silver selenide in No. 62; r2SCAN (remark: without LO-TO splitting); ω_max(Γ) 171 cm^-1